Simulation summary

Formula; Symmetry; System; Theory; Remark; E_surf [J m-2]
(010)-oriented orthorhombic W3V surface; Cmmm; 11.1 Å film; PBEsol; -; 3.5
(0001)-oriented hexagonal Ag3Au surface; P63/mmc; 4.8 Å film; EAM (force field); -; 0.9
(001)-oriented monoclinic CuCo2 surface; P2/m; 12.1 Å film; PET-OMat-S (machine-learned potential); -; 1.7
(110)-oriented orthorhombic NiPdCoMn surface; Pmm2; 8.5 Å film; PBE; doubtful: it includes the strain energy of another functional's geometry; 1.6
GaAl3N4; Pmn21; (100) surface, 7.8 Å film; PBE; doubtful: it includes the strain energy of another functional's geometry; 2.1
(100)-oriented tetragonal B2Te5 surface; I4/m; 7.6 Å film; PBEsol+D3(BJ); doubtful: it includes the strain energy of another functional's geometry; 0.6
(111)-oriented face-centered cubic Ru surface; -; 8.8 Å film; MACE-MPA-0 (machine-learned potential); -; 2.3
(110)-oriented tetragonal SnHfO4 surface; I41md; 7.2 Å film; LAK; doubtful: it includes the strain energy of another functional's geometry; 1.6
BaLa2ZrO6; P21/c; (001) surface, 9.0 Å film; MACE-MPA-0 (machine-learned potential); -; 0.7
WAs; I41md; (110) surface, 5.9 Å film; AM05; doubtful: it includes the strain energy of another functional's geometry; 1.4
(100)-oriented tetragonal ordered Sr0.5Ca0.5TiO3 surface; I-42m; 5.4 Å film; PBE; doubtful: it includes the strain energy of another functional's geometry; 0.8
rock-salt SnTe; Fm-3m; (001) surface, 9.4 Å film; PBEsol; -; 0.3
(100)-oriented orthorhombic ordered TiSi0.5Ge0.5 surface; Pmn21; 5.5 Å film; LDA; doubtful: it includes the strain energy of another functional's geometry; 2.0
(001)-oriented rock-salt LaAs surface; Fm-3m; 12.4 Å film; PBEsol; doubtful: it includes the strain energy of another functional's geometry; 0.7
RhCuAl2; P4/mmm; (110) surface, 6.3 Å film; PBE; doubtful: it includes the strain energy of another functional's geometry; 1.3
(100)-oriented tetragonal CoFeMn surface; I4mm; 5.6 Å film; PET-OMat-S (machine-learned potential); -; 2.5